Calculations on the reaction O-H* + Hf(NEtMe)4 → O-Hf(NEtMe)3* + HNEtMe (Hf(NEtMe)4 = tetrakis(ethylmethylamido)hafnium) at a full inhibitor layer of (dimethylamino)trimethylsilane (bound by SiMe3(NMe2) + H* → SiC3H9* + C2H7N; 2.5 per nm²) on amorphous HfO2 with 6.7 OH per 100 Å² of surface (surface cell area 1.19 nm², p = 10 Pa) with transition-state theory on HSE06-D3(BJ)//r2SCAN+rVV10 (remark: not checked against measurements; a surface atom is drawn up, over an unknown barrier; from a constrained structure, not a true saddle; one patch of a glass that a learned potential made; other bonds change too; the top may be a constrained point on the way into the layer; with estimated vibrations) yield a log10(r_net / s⁻¹) per site at 150 °C, competing reactions neglected of -14.6, a log10(r_net / s⁻¹) per site at 250 °C, competing reactions neglected of -13.2 and a log10(r_net / s⁻¹) per site at 350 °C, competing reactions neglected of -12.2. With PBEsol on r2SCAN geometries, we obtain for the (111) intrinsic stacking fault in AlAs (aluminium arsenide) (No. 216) (3% compressive strain normal to the plane, including the work done against the constant normal stress) (remark: not checked against measurements) a fault energy per unit area of 29.4 mJ/m². Calculations on non-polar orthorhombic (Pbcn) Hf0.5Zr0.5O2 with Zn on 3.12% of the cation sites and compensating vacancies on 1.56% of the O sites (stress-free, one quasi-random Zr16Hf15ZnO63 cell) with r2SCAN+rVV10 yield an average Bader charge of Zn of 1.37 e, an average Bader charge of Hf of 2.73 e, an average Bader charge of Zr of 2.70 e and an average Bader charge of O of -1.36 e. Calculations on the reaction AlHMe2 → C2H6Al* + H* (by C-H scission, with the H going to the surface's N; AlHMe2 = hydridodimethylaluminium) on clean TiN (100) facet (surface cell area 1.16 nm², p = 10 Pa) with transition-state theory on rev-vdW-DF2//r2SCAN+rVV10 (remark: this method missed its lab check on sticking probabilities; with estimated vibrations) yield a log10(k/s⁻¹) from the adsorbed state at 250 °C of -0.8. With harmonic transition-state theory on r2SCAN+rVV10//rev-vdW-DF2, we obtain for the NiSi(010) surface step CH3NH2(ad) → CH3NH(ad) + H(ad) (Ni/Si-terminated, cell edges b < a < c) (remark: the same calculation in rev-vdW-DF2 missed its lab check on barriers) a log10 of the forward rate constant in s⁻¹ at 200 °C of 7.5, a log10 of the forward rate constant in s⁻¹ at 300 °C of 8.4, a log10 of the forward rate constant in s⁻¹ at 400 °C of 9.0, a log10(k_rev/s⁻¹) at 300 °C, per site at unit coverages of 4.7 and a log₁₀ of the surface reaction probability per collision from the gas phase at 300 °C of 0.0. Calculations on the reaction Si-C + H2O → Si-OH + H-C of one molecule with one Si-C bond in amorphous hydrogenated silicon carbonitride (a-SiCN:H) containing 39 at.% hydrogen (Si36N22C28H54 model) (before reaction, with the molecule sitting by one 1.9 Å bond taken as typical, where the attacked silicon bonds to 1 N and 3 C and the departing carbon to 1 H and 3 Si, making angles of 104°, 110° and 121° with the bond) with r2SCAN+rVV10 (remark: the glass is a bond-switching model) yield a Bader charge on Si at the site of attack of 2.80 e, a Bader charge on the leaving C atom of -2.09 e, a partial charge (Bader) on the molecule's O of -1.27 e and a Bader charge on the transferred H atom of 0.59 e. With HSE, we obtain for a Mn substitutional on C in zinc-blende carborundum (q = +2, 2S = 3, relaxed to a structure like Mn_i + adjacent vacancy) (remark: from a small supercell, whose images affect the defect strongly) an on-site spring constant k_min of manganese in the most compliant direction of 15.0 eV/Å², an on-site IFC of Mn (intermediate axis) of 24.7 eV/Å² and an on-site IFC of Mn (stiffest axis) of 24.7 eV/Å². Calculations on near-interface oxygen vacancy in a-Al2O3/a-In3GaZn2O8 (6.6 Å into the amorphous In3GaZn2O8 from interface 2, total charge 0, reaction: the O vacancy + H2 → 2 H on its cations) with RPBE + transition-state theory with a kT/h prefactor (remark: one path at one site in one model; the H2 is bound to the site; an end point may not be fully relaxed; more than one step, with one saddle converged; not checked against measurements) yield a common logarithm of the zero-point-corrected back-reaction rate in s⁻¹ at 125 °C of 4.0 and a common logarithm of the zero-point-corrected back-reaction rate in s⁻¹ at 400 °C of 7.8. With rev-vdW-DF2 on r2SCAN+rVV10 geometries, we obtain for one Kr atom in amorphous hydrogenated silicon nitride (SiN:H) with 20 atomic percent hydrogen (simulation cell Si44N62H26) (at the minimum-energy site of one simulation cell, centre 2.19 Å from the closest atom of the guest-free glass, closest contact Kr···H = 2.49 Å) (remark: not checked against measurements; the glass is a bond-switching model) a ΔE_sol (free gas → dissolved state, negative if exothermic) of 0.53 eV. With rev-vdW-DF2, we obtain for CH3C(CH3)NH adsorbed on Co/Si-terminated CoSi(100) a d_min(C–Co), adsorbate C to surface Co of 2.06 Å, a d_min(N–Si), adsorbate N to surface Si of 1.87 Å, a d_min(N–Co), adsorbate N to surface Co of 2.01 Å, a d(C–C) in the adsorbate of 1.51 Å and a r(C–N) within the adsorbate of 1.40 Å. Calculations on Ru thermal ALD on Ru(0001) with Ru(CH2CHCHCH2)(CO)3 as the precursor and CH3CH2OH as the co-reactant (doses: 10 Pa for 2 s then 100 Pa for 10 s, with 5 s purges) with a mean-field microkinetic model on optB88-vdW//rev-vdW-DF2 (worse than guessing on published processes) (remark: this model missed its lab check; the precursor already loosens a ligand as it lands; the model has no sink for the precursor's carbon, so any that stays limits growth; no growth of Ru, with solid C favoured; that may be false, as this functional puts deposition too far uphill) yield a net GPC (Ru, 100 °C) of 0.00 atoms/nm², a net GPC (Ru, 200 °C) of 0.00 atoms/nm², a net GPC (Ru, 300 °C) of 0.00 atoms/nm² and a net GPC (Ru, 400 °C) of 0.00 atoms/nm². With r²SCAN, we obtain for S substituting for W at the (112)[1-10] symmetric tilt grain boundary in C11b WSi2 (one solute atom per 0.82 nm²) (remark: not checked against measurements; the solute relaxes over 1 Å off that site) a minimum segregation energy over all sites, relative to a substitutional site in bulk WSi2 (negative if bound) of -2.10 eV.